Simulation summary

tetragonal Pt$_{4}$PdFe$_{4}$ (#139) by GGA-PBEsol -> formation energy -0.11 eV per atom
triclinic Cd$_{2}$AgLi$_{3}$Ge$_{2}$Se$_{6}$Te$_{2}$ (#1) by GGA-PBEsol -> formation energy -0.54 eV per atom
monoclinic Zn$_{2}$CaBa$_{3}$N$_{2}$Sb$_{2}$ (#6) by SCAN (remark: doubtful: it includes the strain energy of another functional's geometry) -> formation energy -0.87 eV per atom
monoclinic Ga$_{6}$Al$_{2}$TeS$_{5}$Se$_{2}$ (#8) by rev-vdW-DF2 -> formation energy -0.67 eV per atom
LaYTaNbO8 (C2) by optB88-vdW -> formation energy -3.65 eV per atom
tetragonal Fe$_{4}$YbGe$_{2}$ (#136) by BEEF-vdW (remark: doubtful: it includes the strain energy of another functional's geometry) -> formation energy -0.15 eV per atom
monoclinic Zn$_{2}$Cd$_{3}$MgTe$_{4}$S$_{2}$ (#8) by DFT-LDA (remark: doubtful: it includes the strain energy of another functional's geometry) -> formation energy -0.48 eV per atom
monoclinic SnPb$_{2}$ZnSe$_{2}$S$_{2}$ (#11) by AM05 (remark: doubtful: it includes the strain energy of another functional's geometry) -> formation energy -0.48 eV per atom
orthorhombic Ga$_{6}$NiCo$_{7}$Hf$_{2}$ (#42) by GGA-PBEsol -> formation energy -0.43 eV per atom
Sb4Se3Te3 (Cm), sheet, 1 layer by rev-vdW-DF2 -> formation energy -0.15 eV per atom
Rb5CuBi2 (R-3m) by AM05 -> formation energy -0.31 eV per atom
YScAg4 (Cmmm) by r²SCAN -> formation energy -0.30 eV per atom
TaSn3SSe7 (Pm) by rev-vdW-DF2 (remark: doubtful: it includes the strain energy of another functional's geometry) -> formation energy -0.47 eV per atom
orthorhombic Bi$_{2}$La$_{3}$Te (#71) by GGA-PBEsol -> formation energy -1.27 eV per atom
triclinic ZnCd$_{4}$Se$_{2}$S$_{3}$ (#1) by GGA-PBEsol -> formation energy -0.62 eV per atom
monoclinic AgSbSe$_{3}$ (#12) by HSE (remark: doubtful: it includes the strain energy of another functional's geometry) -> formation energy -0.11 eV per atom
hexagonal tin(II) bromide (#176) by PET-OMAD-S (machine-learned potential) -> formation energy -0.90 eV per atom; vs experiment: SnBr2 (Pnma): formation enthalpy = -0.92 eV/atom (298 K)
monoclinic In$_{4}$S$_{3}$Se$_{3}$ (#6) by HSE06+D3(BJ) (remark: doubtful: it includes the strain energy of another functional's geometry) -> formation energy -0.66 eV per atom
cubic InFe$_{7}$C$_{2}$ (#225) by SevenNet-l3i5 (machine-learned potential) -> formation energy 0.04 eV per atom
tetragonal In$_{3}$Ti$_{2}$ (#83) by HSE (remark: doubtful: it includes the strain energy of another functional's geometry) -> formation energy -0.17 eV per atom
monoclinic Pd$_{6}$Pt$_{2}$Nb (#12) by r2SCAN-L (remark: doubtful: it includes the strain energy of another functional's geometry) -> formation energy -0.31 eV per atom
Ti3S5Te (P31m) by vdW-DF-cx (remark: doubtful: it includes the strain energy of another functional's geometry) -> formation energy -1.52 eV per atom
tetragonal CrMo$_{8}$ (#139) by HSE -> formation energy 0.15 eV per atom
orthorhombic Sn$_{2}$RhLa (#63) by BEEF-vdW (remark: doubtful: it includes the strain energy of another functional's geometry) -> formation energy -0.72 eV per atom